{"compound": "amorphous SiO2 with 4.1×10¹⁴ OH/cm²", "system": "reaction O-H* + Ru(EtCp)2 → O-Ru(EtCp)* + EtCpH (Ru(EtCp)2 = bis(ethylcyclopentadienyl)ruthenium) at a full inhibitor layer of benzoic acid (bound by PhCOOH + OH* → C7H5O2* + H2O; 3.4 per nm²), less one molecule per cell,, simulation cell cross-section 1.45 nm²", "method": "r2SCAN+rVV10", "remark": "one patch of a glass that a learned potential made; the slab has a lower form", "TS bond length of the reacting H–C pair [Å]": 1.32, "TS bond length of the reacting Ru–O pair [Å]": 2.27, "TS bond length of the reacting O–H pair [Å]": 1.25, "shortest of the 5 reacting Ru–C distances at the transition state [Å]": 2.10, "TS Ru–C distance (reacting, longest of 5) [Å]": 2.89}
{"compound": "amorphous HfO2 with 6.7×10¹⁴ OH/cm²", "system": "reaction O-H* + InMe3 → O-InMe2* + CH4 (InMe3 = trimethylindium) at a full inhibitor layer of (dimethylamino)trimethylsilane (bound by SiMe3(NMe2) + H* → SiC3H9* + C2H7N; 2.5 per nm²), simulation cell cross-section 1.19 nm²", "method": "r2SCAN+rVV10", "remark": "one patch of a glass that a learned potential made", "TS bond length of the reacting H–C pair [Å]": 1.41, "TS bond length of the reacting In–O pair [Å]": 2.19, "TS bond length of the reacting O–H pair [Å]": 1.24, "TS bond length of the reacting In–C pair [Å]": 2.37}